CsLi2I3 [P-4m2] / AM05 / ΔH_f -1.52 eV atom⁻¹
InBi [P-6m2], -1% uniaxial strain along [0001] / r²SCAN (remark: doubtful) / longest In bond length in the first coordination shell 3.539 Å
ordered Rb0.4Na0.6Br [C2/m], uniaxial [001] strain of +0.5% / PET-OMat-S+D3(BJ) (machine-learned potential) / volume per atom 32.0 Å³/atom
NpSeO5, isolated sheet / r²SCAN / ΔH_f -2.02 eV atom⁻¹